Simulation summary

strained cells' stresses (r2SCAN+rVV10) run on ullmannite-type IrBiTe, temperature: 600, bands: hse06, carriers: holes, doping: 19 finished: longitudinal elastic constant supplied to AMSET = 228 GPa
strained cells' stresses (r2SCAN+rVV10) run on AuAsTe (C2/c), temperature: 600, bands: hse06, carriers: electrons, doping: 19 finished: longitudinal elastic constant supplied to AMSET = 67 GPa
strained cells' stresses (r2SCAN) run on Bi2Sn2Sr7 (R-3m), temperature: 900, bands: hse06, carriers: holes, doping: 19 finished: longitudinal elastic constant supplied to AMSET = 46 GPa
strained cells' stresses (r2SCAN) run on Rh3BiS6 (P-31c), temperature: 900, bands: hse06, carriers: holes, doping: 19 finished: longitudinal elastic constant supplied to AMSET = 123 GPa